Calculated properties

| Formula | Space group | Theory | Result |
|---|---|---|---|
| MgGa2GeN4 | I-42m | r2SCAN | effective mass of conduction electrons within the a–b plane 0.22 mₑ; electron mass parallel to the c-axis 0.21 mₑ |
| KNaFe₂Br₈ | P3̄ | r²SCAN+U+rVV10 | effective mass of conduction electrons within the a–b plane 24 mₑ |
| Ba₃PoO₆ | P2₁/c | r2SCAN | electron effective mass me* at 14° from the (001) normal 0.71 mₑ; electron effective mass along [010] 0.72 mₑ; effective mass of electrons at an angle of 14° to the crystallographic a axis 0.81 mₑ |
| SiCl₄ | P2₁/c | r²SCAN+rVV10 | me* along [101] 0.68 mₑ; electron effective mass along [010] 0.81 mₑ; me* along [101̄] 0.87 mₑ |
| TlNBr | P2₁/c | r²SCAN+rVV10 | me* at 12° from c 0.85 mₑ; electron effective mass along [010] 0.97 mₑ; conduction-band effective mass 12° off the bc-plane normal 2.9 mₑ |
| TlCrRuO6 | P312 | r2SCAN | effective mass of conduction electrons within the a–b plane 2.8 mₑ; electron mass parallel to the c-axis 2.8 mₑ |
| AuAlTe₂ | P4₂/m | r²SCAN+rVV10 | effective mass of conduction electrons within the a–b plane 0.76 mₑ; electron mass parallel to the c-axis 1.3 mₑ |
| BaAg2SiSe3S | Cm | r²SCAN+rVV10 | effective mass of electrons at an angle of 6° to the crystallographic a axis 0.30 mₑ; electron mass transverse to that direction 0.18 mₑ |